Calculated properties

rev-vdW-DF2 predicts that the (010) surface of Hg2Zn3Se4Te (R3m) (6.3 Å film) has an IP of 5.53 eV.

MACE-MPA-0 (machine-learned potential) gives Co substituting for Pt (site 2 of 3) in FePt5 (C2/m) (1 in 40) an energy of substitution of 0.07 eV.

N12 gives a neutral Pd vacancy (8-fold site) in Sc2ZrPd3 (P4/mmm) (24-atom cell) a N(E) within ~0.4 eV of EF of 1.011 states/eV per atom.

HSE06 predicts that a neutral Mo vacancy (next to 2 Mo, 4 Ta and 2 W) in Mo2W3Ta3 (Amm2) (relative to the pure elements, supercell of 32 atoms) (remark: doubtful: it includes the strain energy of another functional's geometry) has an energy of formation of 4.53 eV.

r2SCAN predicts that the (110) surface of Mn4WTi5 (P4/mmm) (film thickness 4.2 Å) (remark: doubtful) has a magnetic moment per atom of 0.46 μB/atom.

LDA gives the (010) surface of AlCuSSe (Cc) (film thickness 11.5 Å) an IP of 5.66 eV.

r2SCAN predicts that substitutional Hf on the Sc site (site 2 of 5) in ZrSc12Mg3 (P4/mmm) (1 of 24 replaced) has a unit cell dimension a of 4.600 angstrom, a c of 18.30 angstrom, an average nearest-neighbor distance at the 12-coordinate dopant site of 3.205 angstrom and a change in cell volume per atom of -0.354 %.

HSE06 predicts that the (11-20) surface of Nb4CuGaC2 (P-6m2) (4.7 Å film) (remark: doubtful: it includes the strain energy of another functional's geometry) has a surface energy of 2.58 J m-2.